Compound  Space group  Case  Functional  Remark  VBM depth below vacuum [eV]
(11-20)-oriented wurtzite CdO surface  -  9.1-Å-thick slab  HSEsol  -  6.88
CuF3  -  Br(F) center in a sheet, 1 in every 24 substituted  r²SCAN  doubtful  9.28
(11-20)-oriented Ca2AsI surface  R-3m  10.8-Å-thick slab  PBEsol  -  3.85
(100)-oriented BiCa4Te2I surface  I4/mmm  15.8-Å-thick slab  r²SCAN  -  4.12
Hg3STe2  Imm2  (100) surface, 8.9 Å film  optPBE-vdW  -  5.42
Ge2PtS2Te2  C2/m  sheet, 1 layer  BEEF-vdW  -  6.09
(100)-oriented Cd2SeTe surface  P4/nmm  8.3-Å-thick slab  r²SCAN+D4  -  5.07
(110)-oriented ZrO2 surface  C2/m  9.0-Å-thick slab  HISS+SOC  -  8.73